Computed values

Ti3N2O3 (Cmc21) by AM05 -> computed bandgap energy 1.72 eV